Computed values

Within r2SCAN ΔSCF on r2SCAN+rVV10 geometries, an F atom (in a molecule with no bond to the surface; bonded to Xe; accepting an H bond from O; one of 2 alike) of intact adsorbed XeF2 on amorphous InGaZnO4 with 6.9 OH per nm² (coverage 0.86 per nm²) (remark: not checked against measurements; one small patch, and a learned potential made the glass; the surface is metastable, as it has a lower form; at best metastable, as a reacted form is lower) is found to have an initial-state component of the F 1s binding energy shift with respect to F bound to Xe in gaseous XeF$_2$ of 0.53 eV.